DFT results

Calculations on monoclinic FrAm$_2$F$_8$ (C2/m, no. 12) with DFT-r2SCAN yield an avg. Bader vol. (Fr) of 35.6 Å3, an avg. Bader vol. (Am) of 15.9 Å3 and an avg. Bader vol. (F) of 14.4 Å3.
With DFT-r2SCAN, we obtain for monoclinic La$_4$Ir$_2$Zn (Cm, no. 8) a nearest-neighbour bond length d(La–Ir) of 2.85 Å, a nearest-neighbour bond length d(Ir–Zn) of 2.90 Å and a nearest-neighbour bond length d(La–Zn) of 3.06 Å.